Calculated properties

[DFT-r2SCAN] Ni₂As(111) (space group #225), 9.3 Å thick film: specific surface energy = 0.95 J/m²
[r2SCAN+D3(BJ)] WMoS₃Te (space group #6), 2D form, 2 monolayers: cleavage energy = 0.46 J/m²
[r2SCAN+rVV10] Ni5O8 (space group R-3m): N(E) within ~0.4 eV of E_F = 0.326 states/eV per atom, electron spin polarization in an energy window around E_F = 9.11 %, highest spin magnetic moment among all atomic sites = 1.702 μ_B
[SevenNet-l3i5+D3(BJ) (machine-learned potential)] TiSiO₄ (space group #186) (remark: doubtful: the cell and its end members may not have kept one structure): ΔH_mix relative to SiO₂ (P63/mmc) and TiO₂ (P63/mmc) = 0.762 meV/atom
[DFT-HSE06] Ti₃Cu₂Al₄(010) (space group #12), 4.2 Å thick film: theoretical E_gap = 0.00 eV
[DFT-PBEsol] Ti₈In(001) (space group #139), 7.8 Å thick film: specific surface energy = 1.87 J/m²
[DFT-r2SCAN] FeRh₅Pt₄(110) (space group #123), 7.7 Å thick film (remark: not the ground state): N(E) within ~0.2 eV of E_F = 1.413 states/eV per atom, electron spin polarization in an energy window around E_F = -1.77 %, highest spin magnetic moment among all atomic sites = 3.489 μ_B
[DFT-HSE06] Nb₂Ir₂In (space group #127): N(E) within ~0.4 eV of E_F = 0.402 states/eV per atom